DFT results

Calculations on W on Hf's site next to Zr on Hf's site in monoclinic HfO2 (P21/c) (charge +2) with r2SCAN (remark: such values missed their lab check, which had only other elements) yield a Hf 4f binding energy shift relative to defect-free bulk in the initial-state approximation (single atom 4.1 Å from the defect centre) of 0.31 eV, a Hf 4f binding energy shift relative to defect-free bulk in the initial-state approximation (single atom 4.5 Å from the defect centre) of 0.48 eV and a Hf 4f binding energy shift relative to defect-free bulk in the initial-state approximation (single atom 4.7 Å from the defect centre) of 0.52 eV. Calculations on B on Si's site next to Ti on Hf's site in HfSiO4 (I41/amd) (charge -1) with r2SCAN (remark: such values missed their lab check, which had only other elements) yield a Hf 4f binding energy shift relative to defect-free bulk in the initial-state approximation (single atom 4.2 Å from the defect centre) of -0.41 eV and an initial-state Hf 4f core-level binding-energy shift relative to the perfect crystal, averaged over 2 atoms 4.6 Å from the defect center of -0.37 eV.